First-principles data

- Au₂Zn₃ [P3̄m1, #164], (101̄0) surface plane, film thickness 11.1 Å: GAM work function Φ 4.26 eV
- Ca₃InO [Pm3̄m, #221]: hybrid DFT (HSE06) (remark: doubtful: it includes the strain energy of another functional's geometry) E_f -1.44 eV atom⁻¹
- La₂YGaN [P4/mmm, #123], Yᵢ⁰, supercell size: 30 atoms, reference: pure elements: PET-MAD-S 1.6 (machine-learned potential) (remark: doubtful: the cell's symmetry or starting geometry may have kept it from a lower structure) E_f 3.25 eV
- Mg₂Al₂S₂Se₃, Vac_Se⁰ (6-fold site) in a sheet, 36 atoms/cell: GAM VBM depth below vacuum 3.12 eV